CoSnY in Pnma, spin-restricted; r2SCAN+rVV10; formation energy -0.45 eV/atom
Ag15Al16CuS24Se8 in P1; r2SCANh; theoretical band gap with spin-orbit coupling 2.73 eV; density 4.18 g/cm³; energy above competing phases 7 meV/atom
YTaGe in P4/nmm; DFT-PBEsol; largest atomic moment 0.17 μB; magnetisation 0.10 T; size of the spin polarisation at Fermi level 10 %; lead of parallel spins over the best other order 5 meV per magnetic atom
Ba4LaO5 in I4, neutral O vacancy defect; r2SCAN+rVV10; change of the net moment by a vacancy 0.00 μB
Cu2RhZr in I4/mmm, (001) slab; r2SCAN+rVV10; surface energy 2.27 J/m2
N2OSi2 in Cmc2_1, interstitial Li; the study of a defect (r2SCAN, against HSE06's band edges, with one trapped carrier's self-interaction removed); defect's formation energy in mid-gap, under the growth that favours it 0.52 eV; interstitial's formation energy in mid-gap, from its element -0.75 eV
Pd3Sc2Sn in P-3m1; DFT-r2SCAN; density 8.29 g/cm³; energy above competing phases 10 meV/atom; cohesive energy 4.83 eV/atom; states at Fermi level 0.48 per eV per atom
CdCu4S8Sn2Zn in P-42m; DFT-HSE06; theoretical band gap 1.17 eV
CdMg3Se4 in P-43m, Li replacing Cd; r2SCAN+rVV10, against HSE06's band edges; defect's acceptor level, above the valence-band top 0.89 eV; defect's deepest level, from the nearer band edge 0.89 eV
OsTi5 in Cmmm, (131) slab; DFT-r2SCAN; surface energy 2.21 J/m2
LaMgNi2 in Pnma; DFT-r2SCAN; volume 19.5 Å³/atom
Co3HfSi2 in C2/m, (11-3) slab; PET-MAD, on structures that it relaxed and DFT didn't (remark: on (11−3), next to Co and Hf); energy of H2O's fragments side by side by a learned potential, which relaxed the structures -1.95 eV